Calculated properties

triclinic CsScHfO4 (space group P-1), gap: HSE06, wavelength: 589, thickness: 500; r2SCAN with independent particles and HSE06's gap; electronic permittivity by independent particles 3.31
orthorhombic SnI2F2 (space group Cmce), gap: HSE06, wavelength: 589, thickness: 500; r2SCAN+rVV10 with independent particles and HSE06's gap; electronic permittivity by independent particles 4.23
orthorhombic CsKP3 (space group Fmmm), gap: HSE06, wavelength: 589, thickness: 500; r2SCAN with independent particles and HSE06's gap; electronic permittivity by independent particles 6.11
orthorhombic Cs2AlH2(BH4) (space group Cmcm), gap: HSE06, wavelength: 589, thickness: 500; r2SCAN with independent particles and HSE06's gap; electronic permittivity by independent particles 3.69